Computed values

An O atom (bonded to 1 Ga and 2 Zn at 1.82 to 2.10 Å) in amorphous In-Ga-Zn oxide (In:Ga:Zn = 3:2:1) (defect-free, quenched sample 3) was studied in r²SCAN with semicore states (remark: such values missed their lab check; a learned potential made the glass), where its ¹⁷O quadrupolar coupling constant C_Q equals 4.36 MHz.